DFT results

formula	space group	system	theory	remark	result
Ag4Zn2Si2Se3S5	P1	-	PBEsol	-	mean electron effective mass 0.16 m_e
hexagonal Hf3 N1	P6322	-	vdW-DF-C09	-	lowest optical phonon at the zone centre (negative if imaginary) 83.67 cm⁻¹
hexagonal C1 Nb2 Zn1	P63/mmc	(10-10) biaxial strain, ε = +1%	PBEsol	-	volume 14 Å³/atom
tetragonal Ag1 Hg1 Li1 S4 Si1	I-4	-	mBJ	-	calculated smallest direct gap 2.246 eV
tetragonal Al1 Ga1 S4 Zn1	I-4	-	MS-PBEl	-	calculated band gap 3.5 eV
orthorhombic Ga1 Ge1 Y2	Amm2	-	SCAN	-	calculated band gap 0.0 eV
α-OsP4	P21/c	-	PET-OMAD-S (machine-learned potential)	without LO-TO splitting	highest zone-center phonon frequency 504 cm-1
tetragonal platinum(II) sulfide	P42/mmc	(100) biaxial strain, ε = -3%	PET-MAD-S 1.6 (machine-learned potential)	without LO-TO splitting	highest zone-center phonon frequency 515 cm-1